Computed values

* sigma-5 (210)[001] symmetric tilt grain boundary in fcc Cu with Te impurity, solute coverage of one atom per 0.86 nm²: r2SCAN (remark: this method missed its lab check) minimum segregation energy over all sites, relative to a substitutional site in bulk Cu (negative if bound) -1.08 eV